Calculated properties

Calculations on Th5Ni6 (Cmmm) with r2SCAN yield a formation enthalpy of -0.41 eV atom⁻¹.
Calculations on tetragonal Sc$_{4}$SbTe$_{4}$ (I4/m) with r2SCAN yield a formation enthalpy of -1.29 eV atom⁻¹.